We ran PBEsol on TiSi₂ [Fddd, No. 70] (C54 structure, axes b < a < c, in compression along [100], other stresses relaxed) (remark: not checked against measurements; in r2SCAN an instability sets in before the peak; the crystal gives way abruptly) and found that its compressive σ_ideal (Cauchy stress, first peak) is 76.8 GPa and its compressive ε_eng at σ_peak is 14.5 %.